{"formula": "Cl at the Σ11 (332)[1-10] symmetric tilt grain boundary in fcc Cu", "case": "substituting for Cu 0.6 Å from the boundary plane, one solute atom per 1.20 nm²", "xc": "r2SCAN meta-GGA", "remark": "this method missed its lab check", "E_seg vs. substitutional solute in bulk Cu (E_seg < 0: segregation favored) [eV]": -0.64}
{"formula": "hydroxylated α-Al2O3(0001) with 15.3 bridging OH/nm²", "case": "reaction O-AlMe2* + O3 → O-AlMe(CH2-OOOH)* (oxidant's insertion; following O-H* + AlMe3 → O-AlMe2* + CH4; the grafted Al is bonded to one O and one OH of the surface), cell cross-section 1.37 nm² parallel to the surface", "xc": "r²SCAN+rVV10", "ΔZPE of the transition state relative to the separated reactants [eV]": -0.13}
{"formula": "bare W(110) slab", "case": "reaction Ru(EtCp)2 → Ru(EtCp)* + EtCp* (Ru(EtCp)2 = bis(ethylcyclopentadienyl)ruthenium) at a full inhibitor layer of pyridine (bound by pyridine → C5H4N* + ½ H2; 4.7 per nm²), less one molecule per cell,, cell footprint 1.48 nm²", "xc": "rev-vdW-DF2//r²SCAN+rVV10", "remark": "not checked against measurements; a product has no bond to the surface, and might desorb; the inhibitors move aside, over an unknown barrier", "final-state energy with products adsorbed, relative to reactants at infinite separation [eV]": -0.18}
{"formula": "NbSi2", "sg": "P6222", "case": "single Si self-diffusion hop by the vacancy mechanism, 2.56 Å hop along (0.32, 0.16, 0.33) in fractional coordinates", "xc": "RPBE + a wind-force scattering model", "remark": "the same calculation in r2SCAN missed its lab check; its sign is often wrong in transition metals", "electron-wind coefficient K = Z*_wind ρ for current along the jump (negative for a push along the electron flow) [μΩ·cm]": -88}
{"formula": "Si substituting for Co at the coincidence interface of Si-terminated CoSi2(111) with Ru(0001)", "case": "one antisite atom per 0.86 nm², matched at 7:13 surface cells, rotated by 5.2°, Ru strained by 2% and 2%", "xc": "RPBE", "remark": "the same calculation in r2SCAN missed its lab check; an idealized interface, with no sites tried inside the Ru; the conductor would break within itself first", "Rice–Wang change in ideal work of separation per antisite atom, antisite on the Ru fracture surface (negative if embrittling) [eV]": 0.06}
{"formula": "4H-SiC", "sg": "P63mc", "case": "interstitial O, in its lowest form at each charge", "xc": "r2SCAN meta-GGA", "remark": "not checked against measurements", "E(0/-2) - E_VBM [eV]": 2.01, "linear pressure coefficient of ε(0/-2) − E_VBM [meV/GPa]": 1, "linear pressure coefficient of E_CBM − ε(0/-2) [meV/GPa]": 2}
{"formula": "HfIrSn", "sg": "P-62m", "case": "r²SCAN geometry", "xc": "LAK + Boltzmann transport with a constant mean free path", "remark": "not checked against measurements", "[ρ(B) − ρ(0)]/ρ(0) (orbital, B ⊥ J, mean of three axes, Bλ = 100 T nm) [%]": 1.0, "[ρ(B) − ρ(0)]/ρ(0) (orbital, B ⊥ J, mean of three axes, Bλ = 1000 T nm) [%]": 43, "relative resistivity change from orbital motion in a longitudinal magnetic field, averaged over three axes at Bℓ = 100 T nm [%]": 0.43, "relative resistivity change from orbital motion in a longitudinal magnetic field, averaged over three axes at Bℓ = 1000 T nm [%]": 10}
{"formula": "alpha-quartz SiO2", "sg": "P3221", "case": "interstitial Ir, net spin 0 μB at charge +3 and 1 μB at charge +2, in a metastable form at charge +2", "xc": "r2SCAN meta-GGA", "remark": "a lower electronic state was found; an unsure charge correction; one charge would lose its carrier to a band; such energies were too low in their lab check", "E_em^vert (e⁻ capture, initial q = +3) [eV]": 5.49, "vertical absorption energy for exciting a valence band electron to the defect at charge +3 [eV]": 1.11}
{"formula": "solid Ga(iPr-guan)2(NMe2)", "case": "molecular crystal in the P21/c structure, primitive cell of 4 formula units", "xc": "rev-vdW-DF2", "average gallium–nitrogen bond length [Å]": 2.042, "intermolecular d_min(H···H) [Å]": 2.15, "closest approach of carbon and hydrogen atoms in different molecules [Å]": 2.89, "intermolecular d_min(C···C) [Å]": 3.63}
{"formula": "OH/H-terminated Si(100)-(2×1) (one of each per dimer, all OH on the same side of the dimer row)", "case": "band of the Si-H stretch of SiH bonded to three Si (2 modes per cell) at the reacting site before the step O-H* + MoO2Cl2 → O-MoO2Cl* + HCl, cell covering 1.2 square nanometres", "xc": "rev-vdW-DF2", "remark": "not checked against measurements", "infrared band strength per cell for out-of-plane polarisation [km/mol]": 35}
{"formula": "BPSG with an atomic ratio B:P:Si = 3:2:14 (modeled as Si28B6P4O75)", "case": "reaction P-O + H2O → P-OH + H-O of one molecule with one P-O bond, local environment of one typical 1.57 Å bond: 4 O around the attacked P, 1 P and 1 Si around the departing O, with a 127° bond angle at the latter", "xc": "r²SCAN on r²SCAN+rVV10 geometries", "remark": "barely checked against measurements; the glass is a bond-switching model; other bonds change too; probably about 0.2 eV too low, to judge by coupled cluster on molecules; the highest of 3 saddles; the H passes by way of another atom; includes the molecule's move from another atom, where it may react more easily; a higher saddle may lie on the way", "energy barrier relative to the most stable pre-reaction complex at the bond [eV]": 1.66}
{"formula": "single H2O inserted into amorphous In-Ga-Zn oxide (2:1:1 cation ratio) as an intact molecule or an OH pair", "case": "at a site beside a void where it rests at charge 0 as two hydroxyls, with O bonded to In at 2.14 Å, In at 2.14 Å, and O bonded to Zn at 2.06 Å, In at 2.12 Å, Fermi level at the conduction band minimum, against water vapour", "xc": "HISS", "remark": "a learned potential made the glass; not checked against measurements, and a related check on crystals missed; without dispersion; one site in one model", "formation energy in charge state 0 [eV]": -0.88}